| Crystal | Case | Theory | Remark | Result |
|---|---|---|---|---|
| Ni(CH2CHCH2)Cp adsorbed on Al-terminated NiAl(100) | - | rev-vdW-DF2 | - | ΔE_ZPE,ads -0.16 eV; Bader charge on the adsorbate (net) -3.98 e; ΔΦ_ads at an area of 1.0 nm² per adsorbate -0.50 eV; maximum harmonic vibrational wavenumber of the adsorbate 3088 cm-1 |
| Al(CH3CH(CH2)CH3)F2 adsorbed on Al/Ru-terminated RuAl(110) | - | rev-vdW-DF2 | - | ΔE_ZPE,ads -0.04 eV; Bader charge on the adsorbate (net) 0.12 e; ΔΦ_ads at an area of 1.01 nm² per adsorbate 0.21 eV; maximum harmonic vibrational wavenumber of the adsorbate 3009 cm-1 |
| AlH2(Me-amd) adsorbed on Al/Cu-terminated θ-CuAl2(101) | Me-amd: N,N'-dimethylacetamidinate | rev-vdW-DF2 | - | ΔE_ZPE,ads 0.07 eV; Bader charge on the adsorbate (net) -0.43 e; ΔΦ_ads at an area of 1.41 nm² per adsorbate -0.70 eV; maximum harmonic vibrational wavenumber of the adsorbate 3070 cm-1 |
| Al(N(CH3)2)I2 on Al-terminated D0_23 ZrAl3(110) | - | rev-vdW-DF2 | some starts fell apart, so it may be short-lived | ΔE_ZPE,ads 0.02 eV; Bader charge on the adsorbate (net) -1.13 e; ΔΦ_ads at an area of 1.47 nm² per adsorbate -0.08 eV; maximum harmonic vibrational wavenumber of the adsorbate 3026 cm-1 |
| cyclo[C(CH2CH3)CH2CH2CH2CH] surface species on rhodium (100) | - | rev-vdW-DF2 | - | ΔE_ZPE,ads -0.1 eV; Bader charge on the adsorbate (net) -0.08 e; ΔΦ_ads at an area of 1.16 nm² per adsorbate -1.01 eV; maximum harmonic vibrational wavenumber of the adsorbate 3021 cm-1 |
| Al(CH2CHCH2)(C2H5)2 adsorbate on Ni2Al3(10-11), Al-terminated | - | rev-vdW-DF2 | - | ΔE_ZPE,ads -0.04 eV; Bader charge on the adsorbate (net) -1.85 e; ΔΦ_ads at an area of 1.21 nm² per adsorbate -0.01 eV; maximum harmonic vibrational wavenumber of the adsorbate 2984 cm-1 |
| CH3C(CH2)CH3 adsorbed on the Hf/N-terminated HfN(100) surface | - | rev-vdW-DF2 | - | ΔE_ZPE,ads -0.07 eV; Bader charge on the adsorbate (net) -1.12 e; ΔΦ_ads at an area of 1.03 nm² per adsorbate 0.60 eV; maximum harmonic vibrational wavenumber of the adsorbate 2934 cm-1 |
| SiBrI3 adsorbate on Mo5Si3(110), Si-terminated | - | rev-vdW-DF2 | - | ΔE_ZPE,ads 0 eV; Bader charge on the adsorbate (net) -0.57 e; ΔΦ_ads at an area of 1.01 nm² per adsorbate -0.12 eV; maximum harmonic vibrational wavenumber of the adsorbate 349 cm-1 |